Formula, Space group, System, Functional, P offset from the closest perfect-lattice Al site [angstrom]
RuAl, Pm3̄m, P on Al's site near Al on Ru's site, DFT-r2SCAN, 0.24